DFT results

Compound & Space group & System & Functional & Remark & Result \\
\hline
MoSTe & P3m1 & - & M06-2X & doubtful & theoretical largest energy gap near the Fermi level 2.451 eV; theoretical energy gap between occupied and unoccupied states 2.451 eV \\
Cd$_2$Al$_8$As$_7$PS$_2$ & Pm & - & DFT-r2SCAN & - & effective mass of electrons 0.34 m0 \\
Al5PSb4 & I-4 & neutral Sb-on-Al antisite (next to 4 Sb), 40-atom cell & DFT-r2SCAN & - & average outward displacement of the defect's nearest neighbors 0.271 Å; maximum host-atom displacement Δr$_{max}$ 0.272 Å \\
MgTiAuAg & F-43m & - & MACE-MPA-0 (machine-learned potential) & without LO-TO splitting & top zone-centre optical mode 245 1/cm \\